Computed values

V$_{11}$Pt [Immm, no. 71]
functional: PET-OMAD-S (machine-learned potential)
min. optical phonon freq. at Γ (imag. as negative): 128.3 1/cm

SnSi$_4$CGe$_4$ [I-4m2, no. 119], P replacing C, site fraction 1/5
functional: rVV10
near-Fermi-level density of states (DOS, window half-width ≈ 0.4 eV): 0.165 states/eV per atom

TiPtO$_4$ [I4$_1$md, no. 109]
functional: r2SCAN
electron effective mass: 0.96 m₀

Hf$_2$Pd [Fd-3m, no. 227], neutral interstitial N atom, cell size N$_{atoms}$ = 24
functional: LDA
near-Fermi-level density of states (DOS, window half-width ≈ 0.4 eV): 1.021 states/eV per atom

iron trialuminide [P4$_2$/mnm, no. 136], (001) surface, 9.4 Å thin film
functional: r2SCAN
work function φ: 3.9 eV

TiRu$_2$NiAl$_2$ [P4mm, no. 99], Mo replacing Ti, site fraction 1/4
functional: HSE06
near-Fermi-level density of states (DOS, window half-width ≈ 0.4 eV): 0.306 states/eV per atom

V$_2$WSi$_6$ [C222, no. 21], (001) surface, 12.7 Å thin film
functional: PBEsol
net spin moment: 0.1 Bohr magnetons per atom

BaAgSeF [P4/nmm], (100) surface, 4.3 Å film
functional: r2SCAN
IP: 4.3 eV

Ca2ZnN2 [I4/mmm], (100) surface, 5.3 Å film
functional: LDA
surface formation energy: 1.6 J m⁻²

LaCoAl$_6$ [P4/mmm, no. 123], Ga replacing Al (5-fold site), site fraction 1/24
functional: PBEsol
substitution energy E$_{sub}$: -0.6 eV

AlGa$_3$P$_4$S$_{12}$Se$_4$ [P1, no. 1]
functional: PET-MAD-S 1.6+D3(BJ) (machine-learned potential)
volume per atom: 23 A^3/atom

HfNbTi$_2$C$_4$ [Cm, no. 8]
functional: PBEsol
formation energy from the elements: -0.9 eV per atom

Zr4NbCN4 [R-3m], neutral Nb-on-Zr antisite (next to 3 C and 3 N), 30-atom cell
functional: r2SCAN
mean outward NN displacement Δr around the defect: -0.018 angstrom
max. displacement of host atoms: 0.031 angstrom

Hf2Pd9Bi [P4/mmm], neutral Bi-on-Pd antisite (site 1 of 4), 24-atom cell
functional: TM
near-Fermi-level density of states (DOS, window half-width ≈ 0.4 eV): 0.326 states/eV per atom

In$_6$BiSb$_2$Se$_3$ [C2/m, no. 12]
functional: HSE06
remark: doubtful: the cell and its end members may not have kept one structure
mixing enthalpy with respect to P4/mmm In$_2$SbSe and P4/mmm In$_2$BiSe: 0.268 meV per atom

Ta$_4$Mo [I4/mmm, no. 139], (001) surface, 8.2 Å thin film
functional: rMS-RPBEl
remark: doubtful: it includes the strain energy of another functional's geometry
surface formation energy: 2.9 J m⁻²